DFT results

We ran r2SCAN+rVV10 on the etch step (*Ge)3GeF + HF(g) + H2O(g) → (*Ge)2GeF2 + *GeH + H2O(g) (HF breaking the Ge-Ge back bond, with H2O as the proton's relay) on Ge(111) with a monolayer of H (one on each outermost Ge atom) (1.25 nm² surface cell) and found that its Ge-F distance at the transition state (a bond that the reaction forms) is 1.94 Å, its O-H distance at the transition state (a bond that the reaction forms) is 1.00 Å, its Ge-H distance at the transition state (a bond that the reaction forms) is 1.83 Å, its F-H distance at the transition state (a bond that the reaction breaks) is 1.64 Å, its O-H distance at the transition state (a bond that the reaction breaks) is 1.45 Å and its Ge-Ge distance at the transition state (a bond that the reaction breaks) is 2.74 Å. When the etch step (*Si)GeBr3 + HF(g) + H2O(g) → *SiH + GeBr3F(g) + H2O(g) (HF breaking the last Ge-Si back bond, with H2O as the proton's relay) on Si(111) with a monolayer of H (one on each outermost Si atom) (1.15 nm² surface cell) is calculated with r2SCAN+rVV10, the Ge-F distance at the transition state (a bond that the reaction forms) is 1.85 Å, the O-H distance at the transition state (a bond that the reaction forms) is 0.99 Å, the Si-H distance at the transition state (a bond that the reaction forms) is 1.84 Å, the F-H distance at the transition state (a bond that the reaction breaks) is 1.68 Å, the O-H distance at the transition state (a bond that the reaction breaks) is 1.33 Å and the Ge-Si distance at the transition state (a bond that the reaction breaks) is 3.00 Å. When the etch step (*Ge)GeF3 + HF(g) + H2O(g) → *GeH + GeF4(g) + H2O(g) (HF breaking the last Ge-Ge back bond, with H2O as the proton's relay; once the site has reacted with 2 HF) on Si0.5Ge0.5(100)-(2×1) slab with every dimer atom bonded to a single H (1.22 nm² surface cell) is calculated with r2SCAN+rVV10 (remark: one random arrangement of the alloy), the Ge-F distance at the transition state (a bond that the reaction forms) is 1.80 Å, the O-H distance at the transition state (a bond that the reaction forms) is 0.98 Å, the Ge-H distance at the transition state (a bond that the reaction forms) is 1.85 Å, the F-H distance at the transition state (a bond that the reaction breaks) is 2.13 Å, the O-H distance at the transition state (a bond that the reaction breaks) is 1.36 Å and the Ge-Ge distance at the transition state (a bond that the reaction breaks) is 2.84 Å.